Simulation summary

crystal, case, method, remark, average Te nearest-neighbor distance [Å], Te displacement from the substitutional site [Å], average nearest-neighbor distance of the replaced atom in the undoped crystal [Å]
As-site-doped GaAs (F-43m) with 3.4×10²⁰ Te atoms per cm³ (1.56% of that sublattice), "periodic array of neutral dopants, at the undoped r2SCAN lattice, site symmetry -43m", DFT-r2SCAN, not checked against measurements, 2.679, 0.00, 2.454
heavily tellurium-doped 3C-SiC (F-43m) with 1.56% silicon-site substitution (7.6×10²⁰ cm⁻³), "periodic array of neutral dopants, at the undoped r2SCAN lattice, site symmetry -43m", DFT-r2SCAN, not checked against measurements, 2.049, 0.00, 1.887